zircon-type CrNdO4 | PBEsol+U | net moment 0.67 μB/atom
ordered Mg0.25Cd0.25Zn0.5Te0.25Se0.75 (Pm, #6) | PET-OMat-S+D3(BJ) (machine-learned potential) | transverse speed of sound in a polycrystal 1.909 km/s | elastic Debye temperature 214.3 K
intermetallic CoGa2 (Fddd, #70) | AM05 | density of states within about 0.4 eV of the Fermi level 0.655 states/eV per atom
Mo3C2Si (P63/mmc, #194), W-for-Mo substitution (WMo) (6-fold site), 1 out of 24 | DFT (PBEsol) | substitution energy 0.20 eV
In2PAs (Pmn21), Ge substituting for In (next to 4 As), 1 in 16 | PET-OMat-S (machine-learned potential) | substitution energy 0.62 eV
Ta2Nb3VC3 (tantalum niobium vanadium carbide) (P3m1, #156) | PBEsol+DMFT | largest lasting moment of a d shell in the paramagnet 0.126 μB | largest instantaneous moment of a d shell 1.788 μB
BaPbCa2SbBiS (I4mm, #107) | DFT (r2SCAN) | energy of formation -1.20 eV/atom
Ba2HgO2Br2 (C2/m), (010) surface, 4.2 Å film | r2SCAN+D4 | ionization energy 6.20 eV
VMoN2 (vanadium molybdenum nitride) (Pmm2, #25) | N12 | density of states within about 0.4 eV of the Fermi level 0.491 states/eV per atom
intermetallic Ti2Pd3(010) (Cmcm, #63), slab thickness = 4.7 Å | MEAM (force field) | surface energy 1.87 J/m2
intermetallic Pt4AgZn5(101) (P4/mmm, #123), slab thickness = 8.4 Å | DFT (PBEsol) | work function 4.56 eV
MgFeRhPt (F-43m), Ni substituting for Rh, 1 in 8 | DFT (r2SCAN) | lattice constant a 6.103 Å | mean distance from the doped site to its 8 nearest neighbours 2.610 Å | change in volume per atom -0.554 %
FeSb2 (iron antimonide) (Pnnm, #58), (001) face, slab thickness = 6.2 Å | DFT (PBEsol) (remark: doubtful) | mean distance to the nearest neighbour 2.439 Å | distance between the film's outermost nuclei 4.517 Å | shortest distance between two atoms 2.417 Å
intermetallic RuSn4(110) (Ccce, #68), slab thickness = 11.0 Å | MS0 | work function 4.31 eV
intermetallic Au5Cu2(001) (C2/c, #15), slab thickness = 10.8 Å | DFT (PBEsol) (remark: doubtful: the cells may differ in a second way, such as a distortion that only some of them made, so their differences needn't come from the stated change) | work function 5.07 eV
Co3Pd (P4/mmm) | DFT (r2SCAN) | lattice constant a 2.609 Å | lattice constant c 7.056 Å
CuGaTe2 (copper gallium telluride), (110)-oriented slab, ~8 Å thick | SCAN | theoretical smallest direct gap 1.236 eV
Ca2Ir4NiP3 (P-4m2), Mn substituting for Ir (site 3 of 3), 1 in 12 | HISS | density of states within about 0.4 eV of the Fermi level 0.245 states/eV per atom | spin polarisation near the Fermi level -5.87 % | net spin moment of the cell 7.773 μB | largest spin moment on one atom 3.876 μB
Sc4SnGeO4 (Cmmm) | MACE-MPA-0 (machine-learned potential) | elastic Debye temperature 320.6 K
PdNi4CoFe4Mn2 (Pmm2, #25) | PET-OMat-S (machine-learned potential) | shear modulus (Hill average) 77.63 GPa | Young's modulus (Hill average) 183.6 GPa | highest zone-centre vibration of the computed cell 272.6 cm⁻¹ | energy of mixing from Mn2Fe4CoNi5 and Mn2Fe4CoPd5 in the Pmm2 structure 12.15 meV/atom | Poisson's ratio (Hill average) 0.183 | longitudinal speed of sound in a polycrystal 4.749 km/s
intermetallic CaZn4Al2(101) (I4/mmm, #139), slab thickness = 8.2 Å | r2SCAN+D3(BJ)-ATM (remark: doubtful) | density of states within about 0.2 eV of the Fermi level 0.415 states/eV per atom
intermetallic Mn3Co(110) (Fm-3m, #225), slab thickness = 4.0 Å | r2SCAN+rVV10 | work function 4.02 eV
Hf2InN (R3m), neutral Hf-on-In antisite, 28-atom cell, from the pure elements | DFT (r2SCAN) | defect formation energy 0.76 eV
Ba5Ag (P4/mmm) | DFT (PBEsol) | volume 48.8 Å³/atom
TiNb2Mo3 (Amm2), (010) surface, 6.8 Å film | hybrid DFT (HSE06) (remark: doubtful: it includes the strain energy of another functional's geometry) | surface energy 2.75 J/m2
MoMnAs (molybdenum manganese arsenide) (F-43m, #216), (110) face, slab thickness = 11.9 Å | PBEsol+DMFT | theoretical band gap 0.00 eV
ordered In0.2Ga0.4Al0.4N (I4mm, #107) | DFT (PBEsol) | theoretical band gap 0.34 eV
intermetallic Ti4CoCu3 (I4mm, #107), neutral Ti-on-Cu antisite (TiCu) (next to 4 Co, 4 Cu and 6 Ti), supercell size: 32 atoms | r2SCAN+rVV10 | density of states within about 0.4 eV of the Fermi level 0.912 states/eV per atom
InCu3Au4Sn4 (C2/m), (100) surface, 6.6 Å film | hybrid DFT (HSE06) (remark: doubtful) | density of states within about 0.2 eV of the Fermi level 0.289 states/eV per atom
Pd2Si (palladium silicide) (P31m, #157), Sc-for-Pd substitution (ScPd) (4-fold site), 1 out of 18 | AM05 (remark: doubtful: it includes the strain energy of another functional's geometry) | substitution energy 0.82 eV
ErSeI (Pmmn, #59) | HSE06+D3(BJ) (remark: not the ground state; doubtful) | theoretical band gap 2.84 eV
Rh2CoSe2S2 (Imma, #74) | DFT (PBEsol) | bulk modulus 143 GPa